Computed values

## bare InP(110), etch step *PH2 + *PH → *P + PH3(g) (PH3 forming from PH2 and a neighbouring PH; once the site has reacted with 3 HF), 1.47 nm² cell
r²SCAN+rVV10 results
remark: the saddle covers only a later part of the step
P-H separation at the saddle point (bond formed in the reaction): 1.80 Å
P-H separation at the saddle point (bond broken in the reaction): 1.68 Å
P–In distance at the saddle point, shorter of two bonds broken by the reaction: 2.55 Å
P-In distance at the transition state, a bond that the reaction breaks, longer of two: 4.43 Å
lower-bound estimate of the imaginary harmonic frequency at the transition state: 733 cm^-1